Computed values

DFT-r2SCAN gives Dy₂Al (space group Pnma) a states at the Fermi level per eV per atom of its element (Dy 5d) of 0.85 and a states at the Fermi level per eV per atom of its element (Al 3p) of 0.34.

DFT-r2SCAN gives CaPt₄Ge₁₂ (space group Im3̄) an absorption of a small sphere in water (400 to 700 nm) of 15 μm²/μm³ and an absorption of a small sphere in water (700 to 1350 nm) of 5.2 μm²/μm³.